crystal & space group & theory & E_vac − EF [eV] \\
\hline
AlMn₃Th₂ (112̄6) surface & R3̄m & DFT-r2SCAN & 3.5 \\